otherwise H-terminated Si(110), band of the bend of SiH bonded to three Si (4 modes per cell) beside the reacting site before the step BH3(g) → BH2* + H* (at two bonded surface atoms (bare Si and bare Si)), A$_{cell}$ = 1.3 nm²
functional: DFT-PBEsol
harmonic freq. (intensity-weighted avg.): 588 cm-1

(101) surface of α-cristobalite SiO$_2$ with 4.9 Q³ silanols/nm², band of the bend of OH bonded to Hf and Si (one mode per cell) at the reacting site before the step O-HfCl3* + Me2NNH2 → O-HfCl2(NHNMe2)* + HCl (earlier: HfCl4 binds at O-H and loses Cl as HCl), A$_{cell}$ = 1.6 nm²
functional: r2SCAN+rVV10
remark: such values missed their lab check in r2SCAN+rVV10
ω$_{harm}$: 1136 cm-1
ν̃_harm with H replaced by ²H: 870 cm-1

β-Si3N4(0001) with 6.0 NH2 and 6.0 NH per nm², band of the N-H stretch of hydrogen-bonded NH bonded to two Si (one mode per cell) at the reacting site after the step Ru(chd)(CO)3 → Ru(chd)(CO)2* + CO (chd = 1,3-cyclohexadiene), 1.5 nm² cell
functional: r2SCAN+rVV10
remark: such values missed their lab check in r2SCAN+rVV10; the product may have lower forms
ω$_{harm}$: 3507 cm-1
ν̃_harm with H replaced by ²H: 2563 cm-1

hydroxylated monoclinic HfO$_2$(001) (bridging OH density 7.6 nm⁻²), band of the bend of OH bonded to two Hf (the 3rd highest in wavenumber of 3 such; 3 modes per cell) at the reacting site before the step O-H* + O-HfCl3* → (O)2HfCl2* + HCl (earlier: HfCl4 binds at O-H and loses Cl as HCl; one surface proton had also moved), A$_{cell}$ = 1.1 nm²
functional: DFT-PBEsol
remark: such values missed their lab check in r2SCAN+rVV10
harmonic freq. (intensity-weighted avg.): 748 cm-1